Computed values

PET-OMat-S (machine-learned potential) predicts that orthorhombic As3 Ga2 In3 Sb2 (space group F222) has an average volume per atom of 29.9 Å³ per atom.

Stillinger-Weber (force field) predicts that orthorhombic Cd1 Hg2 Se1 Te2 (space group Cmc2_1) has an average volume per atom of 31.7 Å³ per atom.

PET-OMat-S (machine-learned potential) gives tetragonal Co1 Hf5 Ru4 (space group P4/mmm) an average volume per atom of 16.8 Å³ per atom.

MACE-MPA-0 (machine-learned potential) predicts that RhCo3Pt (space group R3m) has an average volume per atom of 12.9 Å³ per atom.

HSE06 gives orthorhombic Au1 Br2 K2 Rb1 (space group Imm2) an average volume per atom of 39.9 Å³ per atom.

PBEsol predicts that triclinic Cs1 Ge1 S5 Ta1 (space group P-1) has an average volume per atom of 26.1 Å³ per atom.

r²SCAN+D3(BJ) gives NiTa2S6 (space group C2/m) an average volume per atom of 18.9 Å³ per atom.

PET-OMat-S (machine-learned potential) predicts that tetragonal Co1 Si2 Ta1 Zr1 (space group I-4m2) has an average volume per atom of 15.8 Å³ per atom.